Computed values

Calculations on a substrate-free Hf0.5Zr0.5O2 film 6 cation layers thick, cut parallel to the (001) plane of the tetragonal P42/nmc crystal (indexed on a 3.6 × 3.6 × 5.2 Å cell, Hf and Zr in alternate planes, with 2 NH3 taken up on each face per 26 Å² cell) with r²SCAN on r²SCAN+rVV10 geometries (remark: not checked against measurements; it may have no barrier to the lower form; only metastable) yield a surface energy (mean of both faces, relative to the crystal and free NH3 at 0 K) of 0.5 J/m^2, an E_rel w.r.t. monoclinic P21/c bulk and NH3(g) at 0 K of 255.0 meV per cation and an E_ads per NH3 on the clean slab (negative if exothermic) of -0.717 eV.

With HSE06 on r²SCAN+rVV10 geometries, we obtain for a free-standing (100) film of 6 cation layers cut from antipolar orthorhombic (Pbca) HfO2 (indexed on a 10.0 × 5.2 × 5.0 Å cell, with 1 HCl taken up on each face per 26 Å² cell) (remark: not checked against measurements) a surface energy (mean of both faces, relative to the crystal and free HCl at 0 K) of 0.8 J/m^2, an E_rel w.r.t. monoclinic P21/c bulk and HCl(g) at 0 K of 272.0 meV per cation, a relative energy of the parent bulk polymorph, referenced to bulk monoclinic P21/c of 57.8 meV per cation and an E_ads per HCl on the clean slab (negative if exothermic) of -1.917 eV.

Calculations on an unsupported 6-cation-layer (001) slab cleaved from ferroelectric o-ZrO2 (Pca21) (polar axis c, at -3% biaxial strain, with 1 × (OH⁻ added on the positive face and H⁺ added on the negative face) per 25 Å² cell) with one-shot HSE06 on r²SCAN+rVV10 orbitals and geometries (remark: not checked against measurements) yield a surface energy (mean of both faces, relative to the equally strained crystal and free H2O at 0 K) of 1.2 J/m^2, an energy relative to the bulk monoclinic (P21/c) phase without strain and free H2O at 0 K of 453.9 meV per cation and a relative energy of the identically strained bulk counterpart (unstrained monoclinic P21/c bulk taken as zero) of 147.2 meV per cation.